Computed values

Crystal  Symmetry  Theory  Density of states within about 0.4 eV of the Fermi energy [states/eV per atom]  Highest Gamma-point phonon wavenumber of the calculated cell [cm-1]  Energy of mixing ΔE_mix (reference states: PdAg and PtAg, both in space group I41/amd) [meV atom⁻¹]
Pd3PtAg4  No. 21  r²SCAN  0.551  197.3  -4.493